SnBa2Te2S2 in P21/m, (001) facet, Ba termination above Te, from the bulk band edges / r2SCAN+rVV10 / E_vac − E_VBM 3.63 eV
CrAlLa3S7 in P21, (10-1) facet, S termination above S and La / r²SCAN / computed surface electronic gap 0.56 eV
CdCu2GeTe3S in Cm, Co_Cu, under the most favorable growth conditions for the defect / r2SCAN+rVV10 with HSE06 band edges (remark: further charges may be stable) / formation energy with the Fermi level at midgap 0.77 eV
Sr4As2O in I4/mmm, C_As / r2SCAN+rVV10 with HSE06 band edges / zero-phonon line energy E_ZPL for capture of a hole by the defect with charge -1 1.11 eV / reorganisation energy λ for hole capture by a centre of charge -1 0.43 eV / mean phonon energy ħω for hole capture at q = -1 22 meV / crossing-point barrier for nonradiative multiphonon hole capture by the center in charge state -1 0.27 eV / peak emission energy E_em for hole capture at charge -1 (if radiative) 0.68 eV / emission bandwidth at 300 K for hole capture by a center of charge -1 0.36 eV
Ti2BaF10 in C2/c, v_F, 8f site at (0.08, 0.36, 0.55) / DD-RSH-CAM (remark: further charges may be stable) / E(+/0) - E_VBM 6.85 eV / E_CBM - E(+/0) 2.98 eV
PbZrO4 in I41/a, (112) surface, ending in 2 O over O, from the bulk band edges / r²SCAN / E_vac − E_VBM 7.35 eV
CaSeO4 in I41/a, F_O / DD-RSH-CAM / E(+/0) - E_VBM 4.23 eV / E_CBM - E(+/0) 3.89 eV / E(0/-) - E_VBM 4.26 eV / E_CBM - E(0/-) 3.86 eV
Ba4PtO6 in R-3c, (10-11) surface, ending in Ba over O, from the bulk band edges / r²SCAN / E_vac − E_VBM 3.38 eV
MgCaB14 in Imma, v_B, 8h site at (0, 0.14, 0.38) / DD-RSH-CAM / E(3+/2+) - E_VBM 0.37 eV / E_CBM - E(3+/2+) 1.45 eV / E(2+/+) - E_VBM 0.66 eV / E_CBM - E(2+/+) 1.15 eV / E(+/0) - E_VBM 1.01 eV / E_CBM - E(+/0) 0.80 eV
BaLaRh4 in F-43m, (100) surface, ending in half a plane of La over 2 Rh / r²SCAN / mean of the two principal surface stresses (tension positive) 0.7 N/m
Al4CdSb4S in R3m, Si_Al, at (0, 0, 0.6), Wyckoff 3a / HSE / E(+/0) - E_VBM 1.32 eV / E_CBM - E(+/0) 0.02 eV
bixbyite In2O3 in Ia-3, W_In-Mg_In pair / HSE / E_b (Fermi energy at mid-gap, positive if bound) 1.27 eV / E_b (Fermi energy at the conduction band edge, positive if bound) 1.27 eV / E_b (neutral defects, positive if bound) 3.11 eV